Simulation summary

compound; space group; case; functional; result
(11-20) CaPtAs surface; P-6m2; 10.5 Å film; r²SCAN; DOS near EF (about ±0.2 eV) 0.361 states/eV per atom
(110) ScRhCuAl surface; F-43m; 13.1 Å film; LDA; DOS near EF (about ±0.2 eV) 0.606 states/eV per atom
(100) Ti2Ge surface; P4/nmm; 11.0 Å film; optB88-vdW; DOS near EF (about ±0.2 eV) 1.288 states/eV per atom
LaSc2Al2; P4/mbm; (100) surface, 17.0 Å film; HSE06; DOS near EF (about ±0.2 eV) 0.623 states/eV per atom
VRhNiZn; P4mm; -; r²SCAN; "DOS near EF (about ±0.2 eV) 0.905 states/eV per atom; average band velocity magnitude at EF 3.003 10⁵ m/s"
(010) V3C surface; Pnma; 16.4 Å film; r2SCAN+rVV10; DOS near EF (about ±0.2 eV) 0.825 states/eV per atom
(001) Ta3WRu2 surface; Imma; 6.7 Å film; GGA-PBEsol; DOS near EF (about ±0.2 eV) 0.994 states/eV per atom
Ir2Rh; I4/mmm; -; HSE06; "DOS near EF (about ±0.2 eV) 0.728 states/eV per atom; average band velocity magnitude at EF 7.941 10⁵ m/s"